Calculated properties

- monoclinic LiGeTaO5 in P21/c, T = 600 K: DFT-r2SCAN lattice thermal conductivity 3.3 W/mK, isotope-pure lattice thermal conductivity (LTC) 3.3 W/mK, κ_lat (grain size 100 nm) 2.8 W/mK, lattice component of thermal diffusivity 1.1 mm²/s, isochoric volumetric heat capacity 3.00 MJ/(m³ K), heat-capacity-weighted mean anharmonic linewidth relative to frequency (%) 7.6
- antiperovskite Er3AlC: r2SCAN+SOC (remark: The undoped crystal's own electrons and holes change the coefficient by 10 μV/K or more up to 10²⁰ per cm³ at 300 K, up to 10²¹ at 600 K and up to 10²¹ at 900 K, and the second set's often at heavier doping and lower temperature too. Those values, of which some even have their sign reversed, hang on the overlap, and on giving electrons and holes the same relaxation time. r2SCAN can close a real gap. In the DFT code and without spin-orbit coupling, HSE06 gives these bands no gap) intrinsic carrier concentration at 300 K 1.1e+20 cm^-3, intrinsic carrier concentration at 600 K 1.9e+20 cm^-3, intrinsic carrier concentration at 900 K 3.2e+20 cm^-3
- orthorhombic Li2NiO2: r2SCAN+U vibrational Helmholtz free energy at 50 K 78 meV per atom, vibrational Helmholtz free energy at 100 K 77 meV per atom, vibrational Helmholtz free energy at 200 K 72 meV per atom, vibrational Helmholtz free energy at 298 K 61 meV per atom, vibrational Helmholtz free energy at 600 K -8 meV per atom, vibrational Helmholtz free energy at 1000 K -153 meV per atom
- orthorhombic RbBe2B2O4(BO3) in Pmn21: DFT-r2SCAN index of refraction for a-polarized light 1.583, nb 1.565, refractive index for light polarized along the c axis 1.518
- monoclinic AgBi2Se3Cl in P21/m: HSE06+SOC σ/τ (undoped, 600 K) 0.0035 ×10¹⁸ per Ω m s, σ/τ (undoped, 900 K) 0.093 ×10¹⁸ per Ω m s
- Ge2P2S6 in Pc: r2SCAN+rVV10 u_rms(Ge) along a at 298 K 0.136 Å, √⟨u_b²⟩ of Ge at 298 K 0.145 Å, rms displacement of Ge along c at 298 K 0.134 Å, u_rms(P) along a at 298 K 0.109 Å, √⟨u_b²⟩ of P at 298 K 0.115 Å, rms displacement of P along c at 298 K 0.104 Å
- orthorhombic InGaS3 in Cmc21: r2SCAN and r2SCAN+rVV10 index of refraction for a-polarized light 2.517, nb 2.246, refractive index for light polarized along the c axis 2.541
- GaVO4 in I-4: DFT-r2SCAN vibrational frequency with the highest IR intensity 852 cm⁻¹, absolute infrared intensity of the most intense band 3410 km/mol, IR intensity summed over all modes 5946 km/mol, maximum polar-mode LO frequency ωLO 1010 cm⁻¹